First-principles data

An In atom (bonded to 5 O at 2.04 to 2.40 Å) in melt-quenched amorphous InGaZnO₄ (quench rate 3 K/ps) (non-defective cell, melt-quench realization 4) was studied in LAK on r²SCAN geometries (remark: such values missed their lab check, which had only other elements; a learned potential made the glass), where its ¹¹⁵In quadrupolar coupling constant C_Q equals -192 MHz.